{"formula": "amorphous SiO2 film surface with an areal OH density of 4.1/nm²", "case": "reaction O-H* + RuO4 → O-RuO3(OH)* at a full inhibitor layer of (dimethylamino)dimethyl(octyl)silane (bound by SiMe2(nOct)(NMe2) + H* → SiC10H23* + C2H7N; 2.8 per nm²), less one molecule per cell,, supercell area of 1.45 nm²", "xc": "r2SCAN+rVV10", "remark": "not checked against measurements; an unconfirmed saddle; one patch of a glass that a learned potential made; the reference layer relaxed to a lower form; the slab has a lower form", "transition-state energy (relative to the separated reactants) [eV]": 0.78, "activation barrier (from the adsorbed state) [eV]": 1.23, "shift of the transition-state energy by the inhibitor (inhibited less uninhibited surface, each at its best site) [eV]": 0.14}
{"formula": "clean (110) surface of tungsten", "case": "reaction Hf(NMe2)4 → C8H23HfN4* + H* (by C-H scission; Hf(NMe2)4 = tetrakis(dimethylamido)hafnium) at a full inhibitor layer of FC6H4NH2 (bound by FC6H4NH2 → C6H5NF* + ½ H2; 2.7 per nm²), 1.48 nm² surface unit cell, gas-phase pressure of 10 Pa", "xc": "transition-state theory on optB88-vdW//r2SCAN+rVV10", "remark": "not checked against measurements; other bonds change too; with estimated vibrations", "log10 of the rate constant of the reaction from the adsorbed state in s⁻¹ (250 °C)": 13.0, "log10 of the reaction probability per collision (250 °C)": 0.0}
{"formula": "bare TiN(100)", "case": "reaction [C4H7O]* + MoO2Cl2 → Cl* + [C4H7O]MoO2Cl* at a full inhibitor layer of butanal (bound by butanal → C4H7O* + ½ H2; 5.6 per nm²), 1.78 nm² cell, gas at 10 Pa", "xc": "transition-state theory on optB88-vdW//r2SCAN+rVV10", "remark": "not checked against measurements; from a constrained structure, not a true saddle; its electronic state is in doubt; the top may be a constrained point on the way into the layer; with estimated vibrations", "log10 of the rate constant of the reaction from the adsorbed state in s⁻¹ (400 °C)": 2.4}
{"formula": "amorphous HfO2 with 6.7 OH per nm²", "case": "reaction [C4H7O2]* + Hf(NMe2)4 → NMe2* + [C4H7O2]Hf(NMe2)3* (Hf(NMe2)4 = tetrakis(dimethylamido)hafnium) at a full inhibitor layer of butanoic acid (bound by nPrCOOH + OH* → C4H7O2* + H2O; 5.0 per nm²), less one molecule per cell,, 1.19 nm² cell, gas at 10 Pa", "xc": "transition-state theory on rev-vdW-DF2//r2SCAN+rVV10", "remark": "not checked against measurements; a higher saddle may lie on the way; from a constrained structure, not a true saddle; one patch of a glass that a learned potential made; the product can fall back, so it assumes a further step that takes 1 s; with estimated vibrations", "log10 of the net rate per site in s⁻¹, ignoring competing reactions (150 °C)": -47.8, "log10 of the net rate per site in s⁻¹, ignoring competing reactions (250 °C)": -42.6, "log10 of the net rate per site in s⁻¹, ignoring competing reactions (350 °C)": -39.1}
{"formula": "clean (0001) surface of ruthenium", "case": "bis(ethylcyclopentadienyl)ruthenium adsorbed on a full inhibitor layer of 1,3-diisopropylimidazol-2-ylidene (bound by IiPr → C9H15N2* + ½ H2; 1.9 per nm²), supercell area of 1.57 nm²", "xc": "transition-state theory on rev-vdW-DF2//r2SCAN+rVV10", "remark": "not checked against measurements; with estimated vibrations", "log10 of the rate constant of molecular desorption in s⁻¹ (150 °C)": 12.7}
{"formula": "clean (111) surface of copper", "case": "dicobalt hexacarbonyl tert-butylacetylene adsorbed on a full inhibitor layer of aniline (bound by aniline → C6H6N* + ½ H2; 5.4 per nm²), supercell area of 1.48 nm²", "xc": "transition-state theory on optB88-vdW//r2SCAN+rVV10", "remark": "not checked against measurements; with estimated vibrations", "log10 of the rate constant of molecular desorption in s⁻¹ (150 °C)": 9.6, "log10 of the rate constant of molecular desorption in s⁻¹ (250 °C)": 11.4, "log10 of the rate constant of molecular desorption in s⁻¹ (350 °C)": 12.6}